First-principles data

A (100) surface slab of W3Ge2Si4 (thickness ≈ 12 Å, indexed as {112} in the underlying tetragonal cell, V substituted for the outermost Si) was studied in DFT (LDA), where its calculated band gap Eg equals 0.00 eV.

Within HSE06@PBE, a 2D sheet of ordered PbSe0.25S0.75 is found to have a calculated band gap Eg of 2.10 eV.

A 2D sheet of monoclinic ordered Cd0.5Zn0.5Cl2 [No. 12] (thickness of 2 layers) was studied in r²SCAN+D3(BJ), where its calculated band gap Eg equals 4.56 eV.

Within DFT-PBE, monoclinic Al5InP4As2 [No. 8] is found to have a calculated band gap Eg of 1.12 eV.

a (100)-oriented tetragonal Ga2AlP3 surface [No. 119] (7.7 Å thick layer) was studied in DFT-PBE, where its calculated band gap Eg equals 1.31 eV.

Within DFT-PBEsol, monoclinic Zn2CdHg3Te6 [No. 8] (remark: doubtful: the gap is so narrow that the bands may be crossed or inverted) is found to have a calculated band gap Eg of 0.02 eV.

a (0001)-oriented hexagonal close-packed elemental rhodium surface (10.8 Å thick layer) was studied in DFT-PBEsol, where its calculated band gap Eg equals 0.00 eV. When bulk Rh (Fm-3m) is measured, the band gap is 0 eV (a metal, no gap).

a (100)-oriented tetragonal lithium tetraselenophosphate surface [No. 121] (11.9 Å thick layer) was studied in RPBE+D3, where its calculated band gap Eg equals 1.50 eV.

A (001) surface slab of lithium bromide (around 14 Å in thickness) was studied in HSE06@PBE, where its calculated band gap Eg equals 6.07 eV.

Within DFT-PBEsol, monoclinic TiSiN2O [No. 9] is found to have a calculated band gap Eg of 2.49 eV.

The (10-10) surface of CoCu [P-3m1] (4.3 Å film) was studied in DFT-PBE, where its calculated band gap Eg equals 0.00 eV.

Within PBE0@PBE, a (110)-oriented tetragonal ordered Ba0.5Sr0.5O surface [No. 123] (5.4 Å thick layer) is found to have a calculated band gap Eg of 3.65 eV.